{"compound": "Ir2Si", "space_group": "Pnma", "system": "(001) surface, 7.6 Å film", "method": "N12", "electronic DOS in a window of about ±0.2 eV centered on the Fermi energy [states/eV per atom]": 0.655}
{"compound": "Ni1 Si1 Ta1", "space_group": "R-3m", "system": "(10-11)-oriented surface, t_film = 13.2 Å", "method": "r2SCAN", "electronic DOS in a window of about ±0.2 eV centered on the Fermi energy [states/eV per atom]": 0.697}